* Ba6PI3Br2 (C2/m, monoclinic): r²SCAN+rVV10 average Bader charge of Ba 1.18 e, average Bader charge of P -2.12 e, average Bader charge of I -0.98 e, average Bader charge of Br -1.02 e
* CaMgRhIn3 (Pmma, orthorhombic): r²SCAN average Bader charge of Ca 1.36 e, average Bader charge of Mg 1.53 e, average Bader charge of Rh -1.61 e, average Bader charge of In -0.43 e
* TiFe2Al5 (I4/mmm, tetragonal): r²SCAN average Bader charge of Ti 0.86 e, average Bader charge of Fe -1.08 e, average Bader charge of Al 0.26 e
* Li2BeH4 (I-42m): r²SCAN average Bader charge of Li 0.89 e, average Bader charge of Be 1.62 e, average Bader charge of H -0.85 e
* Ca3NiGe3 (C2/m, monoclinic): r²SCAN average Bader charge of Ca 1.35 e, average Bader charge of Ni -0.55 e, average Bader charge of Ge -1.16 e
* TlGe3Br7 (C2/m, monoclinic): r²SCAN+rVV10 average Bader charge of Tl 0.74 e, average Bader charge of Ge 1.01 e, average Bader charge of Br -0.54 e
* BaLa2Ni (R-3m, rhombohedral): r²SCAN average Bader charge of Ba 0.24 e, average Bader charge of La 0.71 e, average Bader charge of Ni -1.65 e
* ZrPtIn (P-62c): r²SCAN average Bader charge of Zr 1.70 e, average Bader charge of Pt -1.86 e, average Bader charge of In 0.16 e
* Rb3TaCl7 (P4/mbm, tetragonal): r²SCAN+rVV10 average Bader charge of Rb 0.89 e, average Bader charge of Ta 2.30 e, average Bader charge of Cl -0.71 e
* Ag3ZnF8 (Cm, monoclinic): r²SCAN average Bader charge of Ag 1.28 e, average Bader charge of Zn 1.53 e, average Bader charge of F -0.67 e
* CaMg2Al (Cmcm, orthorhombic): r²SCAN average Bader charge of Ca 1.31 e, average Bader charge of Mg 0.84 e, average Bader charge of Al -2.98 e
* ZrV2B4 (Immm, orthorhombic): r²SCAN average Bader charge of Zr 1.67 e, average Bader charge of V 1.11 e, average Bader charge of B -0.97 e